Formula  Case  Functional  Remark  lg(r_net / s⁻¹) per site, competing pathways excluded, T = 150 °C  lg(r_net / s⁻¹) per site, competing pathways excluded, T = 250 °C  lg(r_net / s⁻¹) per site, competing pathways excluded, T = 350 °C
a-SiO₂ (4.1 OH/nm²)  reaction O-H* + Ru(EtCp)(dmpd) → O-Ru(EtCp)* + Hdmpd (Ru(EtCp)(dmpd) = (2,4-dimethylpentadienyl)(ethylcyclopentadienyl)ruthenium) at a full inhibitor layer of bis(dimethylamino)dimethylsilane (bound by SiMe2(NMe2)2 + H* → SiC4H12N* + C2H7N; 2.1 per nm²), less one molecule per cell,, cell footprint 1.45 nm², gas pressure set to 10 Pa  transition-state theory on optB88-vdW//r²SCAN+rVV10  not checked against measurements; from a constrained structure, not a true saddle; one patch of a glass that a learned potential made; the reference layer relaxed to a lower form; the slab has a lower form; with estimated vibrations  -4.8  -2.9  -1.8